Simulation summary

| Compound | Space group | experiment | Functional | Result |
|---|---|---|---|---|
| Hf2Pd | I4/mmm | - | r2SCAN+rVV10 | density 13.47 g/cm³; energy above competing phases -48 meV/atom; cohesive energy 6.46 eV/atom; states at Fermi level 0.56 per eV per atom |
| PtS2 | R-3m | PtS2 (P-3m1): cohesive energy 4.25 eV per atom (heats of formation); PtS2 (hexagonal, P-3m1): density 7.85 g/cm³ (298 K) | r2SCAN+rVV10 | density 7.23 g/cm³; energy above competing phases 9 meV/atom; cohesive energy 4.53 eV/atom |